Calculated properties

r2SCAN gives hexagonal HfZr3 intermetallic (P6_3/mmc) a density of 8.10 g/cm³, an energy above competing phases of 34 meV/atom, a cohesive energy of 5.85 eV/atom and a states at Fermi level of 0.70 per eV per atom.
r2SCAN gives Pa2Co2Al (P4/mbm) a density of 11.43 g/cm³, an energy above competing phases of -39 meV/atom, a cohesive energy of 5.55 eV/atom and a states at Fermi level of 0.87 per eV per atom.
r2SCAN predicts that tetragonal strontium copper arsenide Sr2Cu6As5 (I4/mmm) has a density of 6.68 g/cm³, an energy above competing phases of 13 meV/atom, a cohesive energy of 3.64 eV/atom and a states at Fermi level of 0.24 per eV per atom.
r2SCAN predicts that trigonal platinum ditelluride (P-3m1) has a density of 9.57 g/cm³, an energy above competing phases of -79 meV/atom, a cohesive energy of 3.84 eV/atom and a states at Fermi level of 0.38 per eV per atom. In the lab, it shows a density of 10.16 g/cm³ (moncheite).
r²SCAN+rVV10 predicts that orthorhombic Pb3GeS4 (Pmn2_1) has a density of 6.72 g/cm³, an energy above competing phases of 46 meV/atom and a cohesive energy of 3.76 eV/atom.
r2SCAN gives monoclinic lanthanum orthotantalate a density of 7.78 g/cm³, an energy above competing phases of -54 meV/atom and a cohesive energy of 7.40 eV/atom.
r2SCAN predicts that L21 Ni2MnGe has a density of 8.48 g/cm³, an energy above competing phases of 24 meV/atom, a cohesive energy of 4.39 eV/atom and a states at Fermi level of 0.52 per eV per atom.
r2SCAN predicts that hexagonal calcium rhodium arsenide CaRh6As4 (P-6m2) has a density of 9.31 g/cm³, an energy above competing phases of 0 meV/atom, a cohesive energy of 4.91 eV/atom and a states at Fermi level of 0.47 per eV per atom.
r2SCAN gives PdAs2 (Pa-3) a density of 7.77 g/cm³, an energy above competing phases of -97 meV/atom, a cohesive energy of 3.63 eV/atom and a states at Fermi level of 0.15 per eV per atom. As measured, it has a density of 7.935 g/cm³ (pyrite, 298 K).
r2SCAN gives monoclinic magnesium vanadium oxide Mg2V4O9 (C2/c) a density of 4.44 g/cm³, an energy above competing phases of 24 meV/atom and a cohesive energy of 5.92 eV/atom.
r2SCAN predicts that chalcopyrite lithium aluminum ditelluride has a density of 3.98 g/cm³, an energy above competing phases of -57 meV/atom and a cohesive energy of 3.28 eV/atom.
r²SCAN+U gives monoclinic chromium orthoniobate (C2/m) a density of 4.62 g/cm³ and an energy above competing phases of -19 meV/atom.
r2SCAN gives tetragonal BaPtIn6 intermetallic (P4/mmm) a density of 8.00 g/cm³, an energy above competing phases of 18 meV/atom, a cohesive energy of 3.29 eV/atom and a states at Fermi level of 0.31 per eV per atom.
r2SCAN gives NaAlS2 (I-42d) a density of 2.10 g/cm³, an energy above competing phases of -56 meV/atom and a cohesive energy of 4.07 eV/atom.
r2SCAN gives hexagonal CaCdSn intermetallic (P-62m) a density of 5.67 g/cm³, an energy above competing phases of 14 meV/atom, a cohesive energy of 2.72 eV/atom and a states at Fermi level of 0.11 per eV per atom.
r2SCAN predicts that rhombohedral titanium nitride Ti3N (R-3c) has a density of 4.75 g/cm³, an energy above competing phases of 27 meV/atom, a cohesive energy of 5.78 eV/atom and a states at Fermi level of 0.75 per eV per atom.
PBEsol predicts that orthorhombic Ca2Au3Ga2 intermetallic (Cmcm) has a density of 9.16 g/cm³, an energy above competing phases of 24 meV/atom and a states at Fermi level of 0.38 per eV per atom.
r²SCAN+U gives triclinic magnesium vanadium oxide Mg11V6O26 (P-1) a density of 3.26 g/cm³ and an energy above competing phases of 34 meV/atom.
PBEsol gives tetragonal Sr2Cu2ZnO2S2 (I4/mmm) a density of 5.61 g/cm³ and an energy above competing phases of 73 meV/atom.
r²SCAN+rVV10 gives Hg4TeS3 (R3m) a density of 7.68 g/cm³, an energy above competing phases of 63 meV/atom, a cohesive energy of 2.00 eV/atom and a states at Fermi level of 0.08 per eV per atom.
r2SCAN gives monoclinic FePS (P2_1/c) a density of 5.06 g/cm³, an energy above competing phases of 37 meV/atom and a cohesive energy of 4.13 eV/atom. In the lab, FePS (P21/c) shows a density of 4.84 g/cm³ (arsenopyrite type, 298 K, X-ray density).
r2SCAN predicts that hexagonal scandium copper aluminum silicide Sc3CuAl3Si2 (P-62m) has a density of 3.70 g/cm³, an energy above competing phases of -25 meV/atom, a cohesive energy of 4.67 eV/atom and a states at Fermi level of 0.44 per eV per atom.
r2SCAN gives Mg2CrNb2O8 (C2/c) a density of 4.83 g/cm³, an energy above competing phases of 71 meV/atom and a cohesive energy of 6.06 eV/atom.
r2SCAN predicts that monoclinic copper mercury indium telluride CuHgInTe3 (Cm) has a density of 6.59 g/cm³, an energy above competing phases of 4 meV/atom, a cohesive energy of 2.57 eV/atom and a states at Fermi level of 0.00 per eV per atom.
r2SCAN predicts that tetragonal Pd2InSn2 intermetallic (P4/mbm) has a density of 9.20 g/cm³, an energy above competing phases of 219 meV/atom, a cohesive energy of 3.67 eV/atom and a states at Fermi level of 0.39 per eV per atom.
r2SCAN gives cubic lithium copper antimonide Li2CuSb (F-43m) a density of 5.30 g/cm³, an energy above competing phases of 33 meV/atom and a cohesive energy of 2.87 eV/atom.
r2SCAN gives tetragonal Al2SiS (I-42d) a density of 2.20 g/cm³, an energy above competing phases of 78 meV/atom and a cohesive energy of 4.14 eV/atom.
r²SCAN+U gives cubic manganese(II) chromite (Fd-3m) a density of 4.91 g/cm³ and an energy above competing phases of -46 meV/atom. Experimentally, it has a density of 4.97 g/cm³ (cubic, 293 K).
r2SCAN predicts that Na2WO4 (Fd-3m) has a density of 5.20 g/cm³, an energy above competing phases of -78 meV/atom and a cohesive energy of 5.41 eV/atom.
r2SCAN predicts that MnFeSi2 (Fm-3m) has a density of 6.70 g/cm³, an energy above competing phases of 131 meV/atom, a cohesive energy of 4.51 eV/atom and a states at Fermi level of 0.56 per eV per atom.
r2SCAN gives trigonal Ni9SiSb2 (P-3m1) a density of 9.33 g/cm³, an energy above competing phases of 53 meV/atom, a cohesive energy of 4.48 eV/atom and a states at Fermi level of 0.63 per eV per atom.
r2SCAN gives CaTe3O8 (P42/m) a density of 5.93 g/cm³, an energy above competing phases of 20 meV/atom and a cohesive energy of 4.15 eV/atom. Experiment gives CaTe3O8 (carlfriesite, C2/c) a density of 5.699 g/cm³ (calculated from cell, X-ray).